When AgAlO2 (P63/mmc) is calculated with r²SCAN, averaged at 300 K, the mean hole mass is 2.606 mₑ. We ran r²SCAN+rVV10 on YNaI3 (P-6c2) and found that its density is 4.56 g/cm³, its energy above competing phases is 94 meV/atom, its cohesive energy is 3.36 eV/atom and its states at Fermi level is 0.34 per eV per atom. When hexagonal lithium zinc antimonide is calculated with HSE06, the computed least direct gap is 1.07 eV and the computed band gap with spin-orbit coupling is 0.80 eV. When chalcopyrite silver indium ditelluride is calculated with r²SCAN with spin-orbit coupling, the spin splitting at the conduction edge in r2SCAN is 0.000 meV, the share of the valence edge's spins on one axis in r2SCAN is 50 %, the spin splitting at the valence edge in r2SCAN is 3 meV, the split-off energy of the valence edge in r2SCAN is 0.645 eV and the linear coefficient of the conduction edge's spin splitting in r2SCAN is 0.02 eV Å. We ran r2SCAN on LiV2TcO9 (P4/n) and found that its electronic permittivity is 4.01, its lowest optical vibration is 51 cm⁻¹, its highest vibration at Γ, with the longitudinal shift is 1078 cm⁻¹, its largest principal refractive index is 2.11 and its largest principal Born charge of V is 8.00 e. When BeNbB (#187) is calculated with PBEsol, the phonon-limited resistivity at 300 K is 13.6 μΩ cm. We ran HSE06 on Sc$_2$CdS$_4$ thiospinel and found that its net moment is 0.00 μB/atom. We ran r2SCAN on RuNdSi$_3$ (#107) and found that its volume is 17.6 Å³/atom. When BiIBr2 (C2/m) is calculated with r²SCAN+D3, the energy of formation is -0.68 eV/atom. We ran HSE06 on Ca$_3$GeS$_4$ (#160) and found that its computed least direct gap is 1.54 eV. We ran r²SCAN+rVV10 on InTlTe (#156) and found that its energy of formation is -0.28 eV/atom. We ran HSE06 on chalcopyrite CuInS2 (I-42d) and found that its computed least direct gap is 1.29 eV, its density is 4.67 g/cm³ and its energy above competing phases is -80 meV/atom. In the lab, it shows a band gap of 1.5 eV (chalcopyrite, 298 K) and a density of 4.75 g/cm³ (chalcopyrite). When BaAlSiH (P3m1) is calculated with G₀W₀@r²SCAN (with r²SCAN's spin-orbit coupling added), the computed least direct gap by G0W0 with spin-orbit coupling is 1.69 eV and the computed excess of the least direct gap over the band gap by G0W0 with spin-orbit coupling is 0.37 eV. We ran r²SCAN+rVV10 on Ba2CdTe (Fm-3m) and found that its energy of formation is -0.93 eV/atom. We ran r2SCAN on SrRuPF (P4/nmm) and found that its phonon-limited resistivity at 300 K is 22.9 μΩ cm. We ran r2SCAN on PdNa$_4$F$_2$ (#139) and found that its density is 3.44 g/cm³, its energy above competing phases is 91 meV/atom, its cohesive energy is 3.09 eV/atom and its states at Fermi level is 0.13 per eV per atom.